DFT results

PBEsol on r²SCAN+rVV10 geometries predicts that perovskite CaTiO3 with 1 In for Ti and 1 Ta for Ti in 8 formula units (lowest arrangement found, stress-free, space group P1, pseudocubic axes a ≤ b ≤ c) (remark: not checked against measurements) has a mean Ta Born charge Z* parallel to a of 7.68 e, a ⟨Z*_bb⟩ of Ta of 7.72 e, a mean Born effective charge Z*_cc of Ta of 6.39 e, a mean In Born charge Z* parallel to a of 4.02 e, a ⟨Z*_bb⟩ of In of 4.07 e and a mean Born effective charge Z*_cc of In of 3.88 e.